DFT results

With DFT (PBE), we obtain for ZrSe2 (Fm-3m) an average band velocity magnitude at E_F of 3.281 10⁵ m/s.

With r2SCAN meta-GGA, we obtain for Au2CuSn (P3m1) (remark: doubtful) an average band velocity magnitude at E_F of 9.113 10⁵ m/s.

With DFT (PBE), we obtain for PbHgSe2 (R-3m) (at 1.5 GPa) an average band velocity magnitude at E_F of 4.685 10⁵ m/s.

With DFT (PBEsol), we obtain for Au2ClBr (P4/mmm) an average band velocity magnitude at E_F of 2.548 10⁵ m/s.

Calculations on LiPd2Cu (Fm-3m) (lattice parameters set to LiPd2Ge values) with DFT (PBE) yield an average band velocity magnitude at E_F of 2.782 10⁵ m/s.

With r2SCAN meta-GGA, we obtain for V2MoRu (Fm-3m) (under an applied pressure of 4.5 GPa) (remark: doubtful) an average band velocity magnitude at E_F of 3.113 10⁵ m/s.

Calculations on bcc Ag with revPBE yield an average band velocity magnitude at E_F of 14.06 10⁵ m/s.

With WC, we obtain for PtNiO2 (R-3m) (remark: not the ground state; doubtful) an average band velocity magnitude at E_F of 3.722 10⁵ m/s.